{"formula": "Sn₂Si₆Ge₃C₅", "sg": "Imm2", "xc": "PBE", "ρ [g/cm3]": 4.548, "mean distance to the closest neighbouring atom [Å]": 2.067, "a-axis lattice constant [Å]": 6.679, "unit cell dimension b [Å]": 7.269, "lattice constant c [Å]": 10.29, "mean separation ⟨d⟩ between germanium and its 4 closest neighbors [Å]": 2.393}
{"formula": "ordered BiOI₀.₇₅Br₀.₂₅", "sg": "Pm", "xc": "r2SCAN", "ρ [g/cm3]": 7.371, "mean distance to the closest neighbouring atom [Å]": 2.481, "a-axis lattice constant [Å]": 7.547, "unit cell dimension b [Å]": 4.046, "lattice constant c [Å]": 10.04, "cell angle beta (conventional cell) [°]": 90.11}
{"formula": "MgH₂WO₅", "sg": "P-1", "xc": "PBE", "ρ [g/cm3]": 4.327, "mean distance to the closest neighbouring atom [Å]": 1.551, "a-axis lattice constant [Å]": 5.763, "unit cell dimension b [Å]": 5.903, "lattice constant c [Å]": 7.016, "mean separation ⟨d⟩ between tungsten and its 4 closest neighbors [Å]": 1.800}
{"formula": "CrMo₃FeCoB₄", "sg": "Pm", "xc": "PBE", "ρ [g/cm3]": 8.243, "mean distance to the closest neighbouring atom [Å]": 2.080, "a-axis lattice constant [Å]": 5.640, "unit cell dimension b [Å]": 3.145, "lattice constant c [Å]": 5.654, "cell angle beta (conventional cell) [°]": 90.44}
{"formula": "lithium bismuth antimonide Li₉BiSb₂", "sg": "Immm", "xc": "r2SCAN", "ρ [g/cm3]": 3.973, "mean distance to the closest neighbouring atom [Å]": 2.841, "a-axis lattice constant [Å]": 4.669, "unit cell dimension b [Å]": 6.585, "lattice constant c [Å]": 14.00, "mean separation ⟨d⟩ between bismuth and its 8 closest neighbors [Å]": 2.886}
{"formula": "ordered PbTe₀.₂₅Se₀.₇₅", "sg": "Pm-3m", "xc": "PBE", "ρ [g/cm3]": 7.854, "mean distance to the closest neighbouring atom [Å]": 3.159, "a-axis lattice constant [Å]": 6.319, "mean separation ⟨d⟩ between tellurium and its 6 closest neighbors [Å]": 3.159, "mean separation ⟨d⟩ between selenium and its 6 closest neighbors [Å]": 3.159}
{"formula": "ordered Al₀.₂₅Ga₀.₇₅H₃", "sg": "R-3m", "xc": "PBE", "ρ [g/cm3]": 2.076, "mean distance to the closest neighbouring atom [Å]": 1.746, "a-axis lattice constant [Å]": 6.553, "lattice constant c [Å]": 16.01, "mean separation ⟨d⟩ between aluminum and its 6 closest neighbors [Å]": 1.743}
{"formula": "K2AgGaF6", "sg": "Fm-3m", "xc": "PBE", "ρ [g/cm3]": 3.756, "mean distance to the closest neighbouring atom [Å]": 2.207, "a-axis lattice constant [Å]": 8.680, "mean separation ⟨d⟩ between potassium and its 12 closest neighbors [Å]": 3.078}
{"formula": "ordered Cd₀.₇₅Zn₀.₂₅S", "sg": "Pmm2", "xc": "PBE", "ρ [g/cm3]": 4.511, "mean distance to the closest neighbouring atom [Å]": 2.463, "a-axis lattice constant [Å]": 4.088, "unit cell dimension b [Å]": 8.217, "lattice constant c [Å]": 5.817, "mean separation ⟨d⟩ between sulfur and its 4 closest neighbors [Å]": 2.515}
{"formula": "silver selenide AgSe₃", "sg": "Im-3m", "xc": "PBE", "ρ [g/cm3]": 6.614, "mean distance to the closest neighbouring atom [Å]": 2.787, "a-axis lattice constant [Å]": 5.573, "mean separation ⟨d⟩ between selenium and its 6 closest neighbors [Å]": 2.787}
{"formula": "LaSiGeTaO8", "sg": "I-4m2", "xc": "PBEsol", "ρ [g/cm3]": 6.255, "mean distance to the closest neighbouring atom [Å]": 1.788, "a-axis lattice constant [Å]": 6.914, "lattice constant c [Å]": 6.092, "mean separation ⟨d⟩ between silicon and its 4 closest neighbors [Å]": 1.636, "mean separation ⟨d⟩ between germanium and its 4 closest neighbors [Å]": 1.773}
{"formula": "Sc₂GaPO₇", "sg": "Cm", "xc": "LDA", "ρ [g/cm3]": 3.901, "mean distance to the closest neighbouring atom [Å]": 1.719, "a-axis lattice constant [Å]": 6.492, "unit cell dimension b [Å]": 8.499, "lattice constant c [Å]": 4.798, "cell angle beta (conventional cell) [°]": 103.3}
{"formula": "sodium lithium lead oxide NaLi₃PbO₄", "sg": "P-1", "xc": "r2SCAN", "ρ [g/cm3]": 5.255, "mean distance to the closest neighbouring atom [Å]": 1.987, "a-axis lattice constant [Å]": 5.559, "unit cell dimension b [Å]": 6.250, "lattice constant c [Å]": 6.373, "mean nearest-neighbor distance dNN(Na) [Å]": 2.270}
{"formula": "La2ScAlO6", "sg": "R-3", "xc": "PBEsol", "ρ [g/cm3]": 6.247, "mean distance to the closest neighbouring atom [Å]": 2.022, "a-axis lattice constant [Å]": 5.546, "lattice constant c [Å]": 13.34, "mean separation ⟨d⟩ between lanthanum and its 6 closest neighbors [Å]": 2.561}
{"formula": "YScInN3", "sg": "Amm2", "xc": "PBE", "ρ [g/cm3]": 5.247, "mean distance to the closest neighbouring atom [Å]": 2.186, "a-axis lattice constant [Å]": 4.805, "unit cell dimension b [Å]": 11.53, "lattice constant c [Å]": 6.644, "mean separation ⟨d⟩ between scandium and its 5 closest neighbors [Å]": 2.257}
{"formula": "L12 AlCu₃", "sg": "Pm-3m", "xc": "PBE", "ρ [g/cm3]": 7.187, "mean distance to the closest neighbouring atom [Å]": 2.610, "a-axis lattice constant [Å]": 3.691, "mean separation ⟨d⟩ between copper and its 12 closest neighbors [Å]": 2.610, "mean separation ⟨d⟩ between aluminum and its 12 closest neighbors [Å]": 2.610}